* SrAg2GeS2Se2 [P1], -3% biaxial strain in the (010) plane, other dimensions held: B3LYP theoretical energy gap 1.49 eV
* Hf3VCo4 [P4/mmm], -2% biaxial strain in the (001) plane: DFT-HSE06 theoretical energy gap 0.00 eV